Computed values

| compound | space group | system | functional | result |
|---|---|---|---|---|
| potassium iron chloride KFe₃Cl₁₂ | R3c, #161 | - | r²SCAN+U+rVV10 | K 3p orbital occupancy per atom 6.0; K 3p-band center vs. EF (occupied states) -11.42 eV; Fe 3d orbital occupancy per atom 5.8; Fe 3d-band center vs. EF (occupied states) -5.32 eV; Cl 3p orbital occupancy per atom 5.4; Cl 3p-band center vs. EF (occupied states) -1.65 eV |
| intermetallic V₆Cr₅Ir | Immm, #71 | - | r²SCAN | ωp 4.67 eV; root-mean-square Fermi velocity 4.29 ×10⁵ m/s; interconnect figure of merit ρλ 11.3 ×10⁻¹⁶ Ω m²; lowest plasma frequency ωp 4.19 eV; largest intraband plasma frequency 5.08 eV; resistivity–mean free path product along the best axis 9.70 ×10⁻¹⁶ Ω m² |
| Na₅BiP₄O₁₄ | P1̄, #2 | - | r²SCAN | energy separation ΔE to the next valence band 0.00 eV |
| niobium tin arsenide Nb₁₂Sn₃As | Pmmm, #47 | Mössbauer hyperfine parameters of 119Sn | r²SCAN | mean isomer shift δ with respect to CaSnO₃ or SnO₂ 1.40 mm/s |
| RuRb₂Cl₂F₄ | C2/m, #12 | - | r²SCAN+rVV10 | F 2p orbital occupancy per atom 5.6; occupied F 2p band center relative to the valence band maximum -4.66 eV |
| CePI | C2/m, #12 | - | r²SCAN+rVV10 | net spin moment 0.00 μB per atom |
| PdPt6Zn | P4/mmm | - | r²SCAN | L* (CIELAB colour) 88; CIE 1976 a* coordinate 1; b* (CIELAB color) 6; C* 6 |
| Ru₂CaGeC | Cmcm, #63 | - | r²SCAN | unsigned quadrupole coupling constant (QCC) of Ru 94.1 MHz; frequency of the uppermost Ru NQR line 25.7 MHz; EFG Vzz (Ge) 4.04 ×10²¹ V/m²; ηQ(Ge) 0.86; unsigned quadrupole coupling constant (QCC) of Ge 19.2 MHz; frequency of the uppermost Ge NQR line 2.99 MHz |
| BaMnGa2Ge | P4/mmm | - | r²SCAN | Ba 5d PDOS at EF (states/eV/Ba atom) 0.44; Mn 3d PDOS at EF (states/eV/Mn atom) 0.36; Ga 4s PDOS at EF (states/eV/Ga atom) 0.019; Ga 4p PDOS at EF (states/eV/Ga atom) 0.18; Ge 4s PDOS at EF (states/eV/Ge atom) 0.006; Ge 4p PDOS at EF (states/eV/Ge atom) 0.33 |
| Au₂BaSiSe₄ | I222, #23 | - | r²SCAN+rVV10 | single-crystal elastic constant C44 5.0 GPa; single-crystal elastic constant C55 12.5 GPa; single-crystal elastic constant C66 18.9 GPa |
| Cu2PdBr8 | C2/m | - | r²SCAN+rVV10 | NN Cu–Br separation 2.32 Å; NN Pd–Br separation 2.50 Å |
| intermetallic Ti₂Ir₂Sn | P4/mbm, #127 | - | r²SCAN | reflectivity for light of wavelength 450 nm 58 %; reflectivity for light of wavelength 550 nm 59 %; reflectivity for light of wavelength 633 nm 54 %; reflectivity for light of wavelength 650 nm 54 % |